Calculated properties

| Compound | Case | Functional | Remark | ΔE vs. the polar structure [meV per 4-atom cell] |
|---|---|---|---|---|
| SnS-type PbSnSSe monolayer with Sn and Se on top and Pb and S on the bottom | undisplaced configuration, lattice relaxed independently | DFT (r2SCAN) | not checked against measurements | 9.83 |
| an SnS-type monolayer of SnGeS2 (Ge and S above, Sn and S below) | in a form with the polar displacement along the diagonal, on its own relaxed lattice | DFT (r2SCAN) | not checked against measurements | 108.85 |
| single SnSe sheet adopting the SnS crystal structure | at +2% strain along the armchair axis with the other axis held, in a form that is relaxed from a start with the two planes slid opposite ways, and the metals close together between the chalcogens, on the polar form's lattice | r2SCAN+rVV10 | not checked against measurements | 185.50 |
| single SiTe sheet adopting the SnS crystal structure | zigzag-polarized form, at the polar phase's lattice | DFT (PBEsol) | not checked against measurements; the gap closes away from the polar form, so it's sensitive to the k-mesh; the gap closes, so it's sensitive to the k-mesh | 15.74 |